{"compound": "Si4O5N2 in non-crystalline form", "system": "reaction Si-O + HCl → Si-Cl + H-O of one molecule with one Si-O bond, in the activated complex formed at one typical bond 1.61 Å long, with 2 O and 2 N around the attacked silicon and 2 Si around the outgoing oxygen at 167° to the bond", "method": "r²SCAN+rVV10", "remark": "a learned potential made the glass; the highest of 2 saddles; a higher saddle may lie on the way", "Bader charge on the attacked Si atom [e]": 3.12, "partial charge (Bader) on the leaving O [e]": -1.58, "AIM charge on the chlorine atom from the reactant molecule [e]": -0.75, "partial charge (Bader) on the transferred H [e]": 0.64}
{"compound": "Si40C44H60 model of a-SiC:H at 42 at% H", "system": "reaction Si-H + HBr → Si-Br + H2 of one molecule with one Si-H bond, at one 1.48 Å bond picked as typical, with the attacked Si bonded to 1 H and 3 C, and the leaving H to 1 Si, with the molecule beside it, before it reacts", "method": "r²SCAN+rVV10", "remark": "the glass is a bond-switching model", "Bader charge on the attacked Si atom [e]": 2.75, "partial charge (Bader) on the leaving H [e]": -0.66, "AIM charge on the bromine atom from the reactant molecule [e]": -0.36, "partial charge (Bader) on the transferred H [e]": 0.22}
{"compound": "densified a-SiO2", "system": "reaction Si-O + H2 → Si-H + H-O of one molecule with one Si-O bond, at the saddle point for breaking a typical 1.62 Å bond between the Si under attack (4 O neighbors) and the leaving O (2 Si neighbors, bond angle 137°)", "method": "r²SCAN+rVV10", "remark": "the glass is a bond-switching model", "Bader charge on the attacked Si atom [e]": 3.22, "partial charge (Bader) on the leaving O [e]": -1.55, "q_Bader(attacking H of the molecule) [e]": -0.61, "partial charge (Bader) on the transferred H [e]": 0.60}
{"compound": "hydrogenated amorphous silicon carbonitride (SiCN:H) with 21% H (modelled as Si46N32C26H28)", "system": "reaction Si-H + HBr → Si-Br + H2 of one molecule with one Si-H bond, at one 1.5 Å bond picked as typical, with the attacked Si bonded to H at 1.50, C at 1.82, C at 1.84 and C at 1.88 Å, and the leaving H to 1 Si, in the product", "method": "r²SCAN+rVV10", "remark": "the glass is a bond-switching model", "Bader charge on the attacked Si atom [e]": 2.74, "AIM charge on the bromine atom from the reactant molecule [e]": -0.70}
{"compound": "hydrogen-free silicon oxycarbide glass with 9 atomic percent carbon (simulated as Si42C10O64)", "system": "reaction Si-O + H2S → Si-SH + H-O of one molecule with one Si-O bond, at one 1.67 Å bond picked for a low transition state and for a low product, with the attacked Si bonded to 4 O, and the leaving O to 2 Si at an angle of 133° to the bond, in the product", "method": "r²SCAN+rVV10", "remark": "the glass is a bond-switching model", "Bader charge on the attacked Si atom [e]": 3.12, "partial charge (Bader) on the leaving O [e]": -1.46, "AIM charge on the sulfur atom from the reactant molecule [e]": -0.62, "partial charge (Bader) on the transferred H [e]": 0.67}